DFT results

According to HSE06+D3(BJ), C6I2N4S2 (P21/c) (at 6 gigapascals) has a computed minimum vertical band gap of 0.994 eV.

At the HSE06 level, As2CdLaLi (P3m1) (ε_biax = -0.75% in the (0001) plane) shows a computed minimum vertical band gap of 1.609 eV, a directionally averaged hole effective mass (harmonic mean) of 0.224 m_e, a ΔE vs. the undeformed cell of 1.036 meV/atom and a mean in-plane stress σ∥ (positive = tensile) of -0.931 GPa.

According to HSE06, BaNiO2 (Cmcm) has a computed minimum vertical band gap of 2.922 eV and a directionally averaged hole effective mass (harmonic mean) of 1.605 m_e.

According to TASK, Al2CdGeO5 (P3m1) has a computed minimum vertical band gap of 2.694 eV.

At the rev-vdW-DF2 level, Al2S2Se3 (Cm) (lattice parameters set to In2Se3S2 values) shows a computed minimum vertical band gap of 1.324 eV.

According to HSE06+D3(BJ), S4Se6Sn4Ti (P3m1) has a computed minimum vertical band gap of 1.090 eV and a median energy of optical excitations of 5.019 eV.

According to HSE06+D3, ordered TiI2.5Br0.5 (Amm2) (+3% biaxial strain in (001), no Poisson relaxation) has a computed minimum vertical band gap of 1.617 eV and a mean in-plane stress σ∥ (positive = tensile) of 0.992 GPa.

At the PBEsol0 level, Al3As3Ga3PSb2 (Cm) shows a computed minimum vertical band gap of 2.445 eV.